Calculated properties

compound; space group; system; method; remark; result
trigonal Hf2ZrSe6 (hafnium zirconium selenide); P-3m1, No. 164; -2.4% equibiaxial strain in (0001); r2SCAN; doubtful: the gap is so narrow that the bands may be crossed or inverted; computed lowest direct bandgap 1.211 eV
TaMoS4; P-3m1; -; PBE+D3(BJ); -; "a 3.227 Å; c-axis lattice parameter 24.02 Å; mass density 6.211 g cm⁻³; average nearest-neighbor distance 2.433 Å; shortest Mo–neighbor distance in the first coordination shell 2.415 Å; d_max from Mo to its first coordination shell 2.417 Å"
ordered Sn0.5Si0.5SSe; -; atomically thin sheet, under an in-plane biaxial strain of +6%; PBEsol; -; "strain energy 73.48 meV/atom; mean in-plane stress (σxx + σyy)/2 (negative in compression) 4.707 N/m"
Ag2NiSn; Pmmn; at 5 GPa; SevenNet-0 (machine-learned potential); -; cell volume per atom 16.4 A^3/atom
tetragonal PbSnSeTe; P4/mmm, No. 123; -1% [110] uniaxial strain; PET-OMat-S (machine-learned potential); -; cell volume per atom 31.6 A^3/atom
rock-salt erbium antimonide; -; -; WC; -; computed band gap 0.00 eV
diamond-cubic Ge; Fd-3m; -; PBEsol0; -; computed band gap 0.71 eV
Na2PdC2; P-3m1; at 10 GPa; BLYP; -; cell volume per atom 15.5 A^3/atom